OsMn3Ta2 (R-3m, no. 166) by r2SCAN meta-GGA -> average Bader volume per Ta atom 15.2 Å³, average Bader volume per Mn atom 11.9 Å³, average Bader volume per Os atom 20.1 Å³
GaZn2Cu3 (Cmmm, no. 65) by r2SCAN meta-GGA -> modulus of rigidity (G) 35.9 GPa, E 98.7 GPa, ν 0.38, mass per unit volume 8.56 g/cm3, incompressibility K 133 GPa, universal anisotropic index 22
Sc2La3Se7 (C2/m, no. 12) by r2SCAN+rVV10 -> ρ × λ (worst axis) 472 ×10⁻¹⁶ Ω m²
Sr2Mg5Al5 (Pmmm) by r2SCAN meta-GGA (remark: metallic, and in good metals electrons carry most of the heat) -> bulk/shear modulus ratio 1.37, longitudinal wave velocity 5.92 km s⁻¹, transverse sound velocity 3.60 km s⁻¹, average sound velocity 3.98 km s⁻¹, Debye temperature T_D 414 K, lower limit of lattice thermal conductivity 0.89 W m-1 K-1
FeAsS (P21/c) by r2SCAN meta-GGA -> electron occupation of the 3d subshell per iron atom 7.0, occupied Fe 3d band centre relative to the VBM -1.46 eV, electron occupation of the 4s subshell per arsenic atom 1.7, occupied As 4s band centre relative to the VBM -10.53 eV, electron occupation of the 4p subshell per arsenic atom 3.3, occupied As 4p band centre relative to the VBM -3.33 eV
CaFe3Si4O12 (C2) by r2SCAN+U -> max. atomic-sphere spin moment m_s 3.51 Bohr magnetons
AuAsSe (P21/c, no. 14) by HSE06 hybrid DFT -> calculated direct band gap 1.22 eV, calculated E_g (with SOC) 0.98 eV, calculated smallest direct gap including spin–orbit coupling (SOC) 1.23 eV
PaBaPO2 (P4mm, no. 99) by r2SCAN meta-GGA -> d_NN(Pa–O) 2.21 Å, d_NN(Pa–P) 2.71 Å, d_NN(Ba–O) 2.95 Å
AmRb2Br6 (C2/m, no. 12) by r2SCAN+rVV10 -> principal EFG component V_zz at the Rb site -1.01 ×10²¹ V/m², asymmetry parameter η of the Rb EFG tensor 0.78, Rb NQCC (absolute value) 3.25 MHz, highest nuclear quadrupole resonance frequency of rubidium 1.78 MHz
VTa3Se8 (R-3m, no. 166) by r2SCAN+rVV10 -> V NQCC (absolute value) 4.22 MHz, highest nuclear quadrupole resonance frequency of vanadium 0.902 MHz
PtRbF6 (P-1, no. 2) by r2SCAN meta-GGA -> principal EFG component V_zz at the Rb site -2.28 ×10²¹ V/m², asymmetry parameter η of the Rb EFG tensor 0.75, Rb NQCC (absolute value) 7.37 MHz, highest nuclear quadrupole resonance frequency of rubidium 4.01 MHz
Fe2Mn (I4/mmm, no. 139) by r2SCAN meta-GGA -> optical absorption per unit volume of a small spherical particle in water between 400 and 700 nm 13 μm²/μm³, optical absorption per unit volume of a small spherical particle in water between 700 and 1350 nm 3.1 μm²/μm³
Ga3MgCa4 (P4/mmm, no. 123) by r2SCAN meta-GGA -> d_NN(Ca–Ga) 3.16 Å, d_NN(Ca–Mg) 3.26 Å
Ca2Ni3AgAs4 (P-4m2) by r2SCAN meta-GGA -> orbital-resolved DOS at E_F for Ca 3d (eV⁻¹ per Ca atom) 0.14, orbital-resolved DOS at E_F for Ni 3d (eV⁻¹ per Ni atom) 0.51, orbital-resolved DOS at E_F for Ag 4d (eV⁻¹ per Ag atom) 0.086, orbital-resolved DOS at E_F for As 4s (eV⁻¹ per As atom) 0.028, orbital-resolved DOS at E_F for As 4p (eV⁻¹ per As atom) 0.28
Sn4Cu4Sr3 (I-43m, no. 217) by r2SCAN meta-GGA -> optical absorption per unit volume of a small spherical particle in water between 400 and 700 nm 22 μm²/μm³, optical absorption per unit volume of a small spherical particle in water between 700 and 1350 nm 6.2 μm²/μm³
Ir4Ca2Ge3Sb (P-4m2, no. 115) by r2SCAN meta-GGA -> modulus of rigidity (G) 42.3 GPa, E 115 GPa, ν 0.37, mass per unit volume 10.5 g/cm3, incompressibility K 143 GPa, universal anisotropic index 0.24